SbTa5 (space group #189); AM05 (remark: doubtful: it includes the strain energy of another functional's geometry); energy relative to the P2/m structure 225.9 meV/atom